Computed values

F on O's site in amorphous Ga-Zn oxide (Ga:Zn = 1:2) was studied in DD-PBE0 (remark: a learned potential made the glass; not checked against measurements), where its intersite standard deviation of the energy change on filling the oxygen vacancy (per ½F₂ consumed, vacant site charge 0, filled site charge +1, εF at the CBM) equals 0.39 eV and its intersite standard deviation of the energy change on filling the oxygen vacancy (per ½F₂ consumed, vacant site charge +2, filled site charge +1, εF at the CBM) equals 0.43 eV.
fluorine substituting for oxygen in amorphous indium gallium zinc oxide (In:Ga:Zn = 1:3:6) was studied in hybrid DFT (HSE06) (remark: a learned potential made the glass; not checked against measurements), where its intersite standard deviation of the energy change on filling the oxygen vacancy (per ½F₂ consumed, vacant site charge 0, filled site charge +1, εF at the CBM) equals 0.37 eV.